formula  system  theory  remark  shortest axis of the pseudocubic unit cell [angstrom]  bpc (apc ≤ bpc ≤ cpc) [angstrom]  max(apc, bpc, cpc) [angstrom]
tetragonal (P42/nmc) ZrO2 with Y on 6.25% of the cation sites and compensating vacancies on 1.56% of the O sites  clamped to the polar phase's (001) plane at -3% biaxial strain, in its own lowest orientation, one quasi-random Zr30Y2O63 cell  PBEsol  not checked against measurements  4.914  5.107  5.205
antipolar orthorhombic ZrO2 (Pbca) with 6.25 cat.% La, 3.12 cat.% Ce and charge-compensating oxygen vacancies (1.56% of O sites)  zero external stress, random alloy modelled by one Zr29La2CeO63 SQS  r2SCAN  not checked against measurements  5.090  5.165  5.303
polar orthorhombic (Pca21) ZrO2 with Ca on 3.12% of the cation sites and compensating vacancies on 1.56% of the O sites  clamped to the polar phase's (111) plane at -1% biaxial strain, in its own lowest orientation, one quasi-random Zr31CaO63 cell  r2SCAN  not checked against measurements  5.061  5.101  5.265
HfO2:Y (6.25 cat%) in the monoclinic P21/c phase with compensating V_O on 1.56% of sites  polar-phase (111) in-plane lattice, ε∥ = +3%, this phase in its lowest-energy epitaxial orientation, single quasirandom Hf30Y2O63 supercell  PBEsol  not checked against measurements  4.976  5.143  5.333
monoclinic (P21/c) ZrO2 with Ge on 12.5% of the cation sites  stress-free, one quasi-random Zr28Ge4O64 cell  LDA  not checked against measurements; the monoclinic phase is strongly distorted  5.059  5.078  5.288
antipolar orthorhombic ZrO2 (Pbca) with 6.25 cat.% Gd, 6.25 cat.% Sc and charge-compensating oxygen vacancies (3.12% of O sites)  zero external stress, random alloy modelled by one Zr28Gd2Sc2O62 SQS  PBEsol  not checked against measurements  5.065  5.104  5.233
t-phase (P42/nmc) ZrO2 with Y and Ce dopants on 12.5% and 6.25% of the cation sites and compensating vacancies on 3.12% of the O sublattice  zero external stress, random alloy modelled by one Zr26Y4Ce2O62 SQS  LDA  not checked against measurements  5.085  5.100  5.106
indium and niobium co-doped HfO2, antipolar orthorhombic phase (Pbca), at 12.5% and 12.5% of cation sites, respectively  zero external stress, random alloy modelled by one Hf24In4Nb4O64 SQS  r2SCAN  not checked against measurements  4.999  5.064  5.224
antipolar orthorhombic (Pbca) Hf0.5Zr0.5O2 with Al on 12.5% of the cation sites, Si on 6.25% of the cation sites and compensating vacancies on 3.12% of the O sites  stress-free, one quasi-random Hf13Zr13Al4Si2O62 cell  PBEsol  not checked against measurements  4.950  5.052  5.152
tetragonal (P42/nmc) ZrO2 with La on 3.12% of the cation sites and F on 1.56% of the anion sites  stress-free, one quasi-random Zr31LaO63F cell  r2SCAN+rVV10  not checked against measurements  5.103  5.105  5.222
monoclinic Hf0.5Zr0.5O2 (P21/c)  polar-phase (001) in-plane lattice, ε∥ = -2%, this phase in its lowest-energy epitaxial orientation, single quasirandom Hf16Zr16O64 supercell  LDA  not checked against measurements  4.897  5.094  5.307
antipolar orthorhombic (Pbca) ZrO2 with Si on 6.25% of the cation sites  clamped to the polar phase's (111) plane at -2% biaxial strain, in its own lowest orientation, one quasi-random Zr30Si2O64 cell  r2SCAN+rVV10  not checked against measurements  5.005  5.070  5.201
antipolar Pbca-Hf0.5Zr0.5O2 with 3.12% of the host cations replaced by calcium and 1.56% of the oxygen sites left vacant to compensate  polar-phase (001) in-plane lattice, ε∥ = -3%, this phase in its lowest-energy epitaxial orientation, single quasirandom Zr16Hf15CaO63 supercell  LDA  not checked against measurements  4.851  5.043  5.249
antipolar Pbca-Hf0.5Zr0.5O2 with 3.12% of the host cations replaced by magnesium and 1.56% of the oxygen sites left vacant to compensate  polar-phase (111) in-plane lattice, ε∥ = +1%, this phase in its lowest-energy epitaxial orientation, single quasirandom Zr16Hf15MgO63 supercell  PBEsol  not checked against measurements  5.040  5.085  5.260
monoclinic (P21/c) ZrO2  clamped to the polar phase's (011) plane at 0% biaxial strain, in its own lowest orientation  r2SCAN+rVV10  not checked against measurements  5.116  5.271  5.417
polar orthorhombic (Pca21) HfO2 with Ti on 6.25% of the cation sites  clamped to the polar phase's (001) plane at +3% biaxial strain, in its own lowest orientation, one quasi-random Hf30Ti2O64 cell  r2SCAN  not checked against measurements  4.953  5.161  5.399